{"compound": "Al2SnB2O6F2", "space_group": "I41/amd, no. 141", "method": "r2SCAN", "optical permittivity ε_opt": 2.44, "phonon contribution to the static permittivity": 3.05, "RI": 1.56, "optical birefringence": 0.013, "below-gap reflectance": 0.048, "high-frequency polarizability α∞ [Å³ per formula unit]": 14.0}
{"compound": "Pb2NbO2(SeO3)2Cl", "space_group": "P21", "method": "HSE06", "optical permittivity ε_opt": 4.01, "RI": 2.00, "optical birefringence": 0.187, "below-gap reflectance": 0.112, "high-frequency polarizability α∞ [Å³ per formula unit]": 28.1}